Computed values

Task: estimate the r²SCAN+rVV10 result for rubidium cerium protactinium sulfide (Rb₂CePaS₄) (space group No. 10).
Answer: states at Fermi level with spin-orbit coupling 0.38 per eV per atom

Task: estimate the DFT-r2SCAN result for Y₂RhPt₃In₂ intermetallic (space group No. 156).
Answer: states at Fermi level with spin-orbit coupling 0.40 per eV per atom

Task: estimate the DFT-r2SCAN result for Ba₂Au₃InAl₄ intermetallic (space group No. 115).
Answer: states at Fermi level with spin-orbit coupling 0.49 per eV per atom

Task: estimate the DFT-r2SCAN result for TiNb₂Sn intermetallic (space group No. 123).
Answer: states at Fermi level with spin-orbit coupling 0.68 per eV per atom

Q: What does DFT-r2SCAN give for BaPtAu₃ intermetallic (space group No. 194)?
A: The states at Fermi level with spin-orbit coupling is 0.33 per eV per atom.

Task: estimate the DFT-r2SCAN result for hafnium boride (Hf₃B₄) (space group No. 71).
Answer: states at Fermi level with spin-orbit coupling 0.24 per eV per atom and cohesive energy with spin-orbit coupling 7.03 eV/atom

Q: What does DFT-r2SCAN give for CaScAuSn intermetallic (space group No. 216)?
A: The states at Fermi level with spin-orbit coupling is 0.45 per eV per atom.

Q: What does DFT-r2SCAN give for zirconium tin telluride (ZrSnTe) (space group No. 139)?
A: The states at Fermi level with spin-orbit coupling is 0.47 per eV per atom.

Q: What does DFT-r2SCAN give for Cu2AuIn4 (space group R-3m)?
A: The states at Fermi level with spin-orbit coupling is 0.34 per eV per atom.

Q: What does DFT-r2SCAN give for SrNiIrCu intermetallic (space group No. 160)?
A: The states at Fermi level with spin-orbit coupling is 0.46 per eV per atom.

Task: estimate the DFT-r2SCAN result for LaNiPtSn2 (space group P21/m).
Answer: states at Fermi level with spin-orbit coupling 0.53 per eV per atom

Q: What does DFT-r2SCAN give for CaPdPb intermetallic (space group No. 62)?
A: The states at Fermi level with spin-orbit coupling is 0.46 per eV per atom.